Calculated properties

| Formula | Space group | System | Method | Remark | Result | experiment |
|---|---|---|---|---|---|---|
| θ-Al$_{2}$O$_{3}$ | - | uniaxially strained by +1.2% along [100] | mBJ | - | hole conductivity effective mass (directional harmonic mean) 4.118 m_e | - |
| C$_{6}$H$_{22}$Br$_{4}$N$_{2}$Sn | P-1 | external pressure of 4 GPa | LDA | - | hole conductivity effective mass (directional harmonic mean) 2.038 m_e | - |
| Al$_{6}$Sn$_{5}$ | R-3c | - | r2SCAN | - | hole conductivity effective mass (directional harmonic mean) 0.097 m_e; arithmetic mean of the Voigt and Reuss shear moduli 36.72 GPa; VRH-averaged elastic modulus E 90.34 GPa; stiffness matrix element C11 102.5 GPa; stiffness matrix element C12 27.84 GPa | - |
| CaO$_{2}$ | C2/c | - | PBEsol | doubtful | hole conductivity effective mass (directional harmonic mean) 2.343 m_e | - |
| BaIrK$_{2}$O$_{4}$ | I-4m2 | - | optB88-vdW | doubtful | hole conductivity effective mass (directional harmonic mean) 3.402 m_e | - |
| Bi$_{2}$Te$_{3}$ | P-3m1 | under biaxial strain of -2% in the (0001) plane | r²SCAN+D3(BJ) | - | hole conductivity effective mass (directional harmonic mean) 0.337 m_e; strain energy 6.409 meV per atom; mean in-plane normal stress in the tension-positive convention -1.464 GPa | unstrained Bi2Te3 (R-3m): hole mass = 0.21 m_e (300 K) |
| As$_{4}$CsN$_{3}$O$_{6}$ | P6/mmm | - | r²SCAN+rVV10 | - | hole conductivity effective mass (directional harmonic mean) 2.260 m_e; median optical excitation energy 7.936 eV | - |
| Be$_{2}$N$_{3}$P | Cmc2$_{1}$ | - | MVS | - | hole conductivity effective mass (directional harmonic mean) 0.940 m_e | - |
| C$_{4}$H$_{5}$BrN$_{2}$O | P-1 | under biaxial strain of -1% in the (001) plane | rVV10 | - | hole conductivity effective mass (directional harmonic mean) 3.114 m_e; strain energy 0.190 meV per atom; mean in-plane normal stress in the tension-positive convention -0.261 GPa | - |
| ordered In$_{0.2}$Ga$_{0.8}$As | Cm | - | r2SCAN | - | hole conductivity effective mass (directional harmonic mean) 0.101 m_e | - |
| SrTa2O6 | P4/mmm | +2% biaxial strain in the (001) plane | PBEsol | doubtful | hole conductivity effective mass (directional harmonic mean) 1.484 m_e | - |
| ordered BeZnS$_{0.5}$Te$_{1.5}$ | Pmm2 | - | PBEsol | - | hole conductivity effective mass (directional harmonic mean) 0.283 m_e; median optical excitation energy 4.984 eV | - |
| chalcopyrite AgGaS$_{2}$ | - | under biaxial strain of +0.8% in the (100) plane | r2SCAN | - | hole conductivity effective mass (directional harmonic mean) 0.526 m_e; strain energy 0.528 meV per atom; mean in-plane normal stress in the tension-positive convention 0.528 GPa | - |
| Sr4PBiS | I4mm | at 1 GPa | GLLB-SC | - | hole conductivity effective mass (directional harmonic mean) 0.587 m_e | - |
| BaNb$_{2}$O$_{6}$ | Pmma | under biaxial strain of -1.6% in the (010) plane | PBEsol | - | hole conductivity effective mass (directional harmonic mean) 1.894 m_e; strain energy 7.707 meV per atom; mean in-plane normal stress in the tension-positive convention -5.288 GPa | - |
| C20H18 | C2 | +3.6% biaxial strain in the (001) plane | rVV10 | - | hole conductivity effective mass (directional harmonic mean) 3.147 m_e; strain energy 0.679 meV per atom; mean in-plane normal stress in the tension-positive convention 0.309 GPa | - |
| orthorhombic O$_{4}$SnW | - | +1.5% [001]/[100] shear strain | PBEsol | - | hole conductivity effective mass (directional harmonic mean) 1.373 m_e; strain energy 0.288 meV per atom; shearing stress 0.411 GPa | - |
| Cu2HgSiSeS2Te | Cm | +2% uniaxial strain along [001] | PBEsol | doubtful: the gap is so narrow that the bands may be inverted | hole conductivity effective mass (directional harmonic mean) 0.649 m_e | - |
| C$_{22}$H$_{8}$NiO$_{6}$S$_{12}$ | P2$_{1}$/c | external pressure of 1.5 GPa | r²SCAN+D3(BJ) | - | hole conductivity effective mass (directional harmonic mean) 1.455 m_e | - |
| RbCO | I4/mmm | - | PBEsol | doubtful | hole conductivity effective mass (directional harmonic mean) 2.573 m_e | - |
| S | C2/c | under biaxial strain of +1.5% in the (100) plane | rev-vdW-DF2 | - | hole conductivity effective mass (directional harmonic mean) 1.763 m_e; strain energy 0.329 meV per atom; mean in-plane normal stress in the tension-positive convention 0.184 GPa | - |
| MgS$_{6}$Zn$_{5}$ | C222 | - | PBEsol | - | hole conductivity effective mass (directional harmonic mean) 0.399 m_e; arithmetic mean of the Voigt and Reuss shear moduli 30.24 GPa; VRH-averaged elastic modulus E 79.96 GPa; VRH Poisson's ratio 0.322; longitudinal sound velocity v$_{l}$ (polycrystalline) 5.503 km s⁻¹ | - |
| CHN$_{5}$O$_{3}$ | Cc | - | r2SCAN | doubtful | hole conductivity effective mass (directional harmonic mean) 4.296 m_e | - |
| C16H14IN3O2 | P1 | - | HSE06+D3(BJ) | doubtful | hole conductivity effective mass (directional harmonic mean) 6.406 m_e | - |
| ordered Mg$_{0.5}$Zn$_{0.5}$O | I-42d | under biaxial strain of -0.75% in the (001) plane | HSE06 | doubtful | hole conductivity effective mass (directional harmonic mean) 1.014 m_e | - |
| Mg$_{2}$O$_{8}$Si$_{2}$Sn | C2/m | with the lattice vectors of Mg$_{2}$SnGe$_{2}$O$_{8}$ | mBJ | doubtful | hole conductivity effective mass (directional harmonic mean) 3.008 m_e | - |
| Au$_{2}$MoO$_{4}$ | Fd-3m | - | HLE17 | - | hole conductivity effective mass (directional harmonic mean) 2.757 m_e | - |
| CSe$_{2}$ | P4$_{2}$/mnm | external pressure of 2 GPa | r²SCAN+rVV10 | doubtful | hole conductivity effective mass (directional harmonic mean) 0.587 m_e | - |
| InN$_{8}$Sc$_{6}$Y | C2/m | (001) biaxial strain, ε$_{∥}$ = +3%, ε$_{⊥}$ = 0 | r2SCAN | - | hole conductivity effective mass (directional harmonic mean) 0.427 m_e; mean in-plane normal stress in the tension-positive convention 12.52 GPa | - |
| pyrochlore In$_{2}$O$_{7}$Si$_{2}$ | - | - | GLLB-SC | - | hole conductivity effective mass (directional harmonic mean) 1.696 m_e | - |
| AlLaMgO$_{4}$ | Aem2 | - | PBEsol | doubtful | hole conductivity effective mass (directional harmonic mean) 1.505 m_e | - |
| Cs2NaScCl6 double perovskite | Fm-3m | on the lattice of Cs2NaTbCl6 | HSE06 | doubtful | hole conductivity effective mass (directional harmonic mean) 2.104 m_e | - |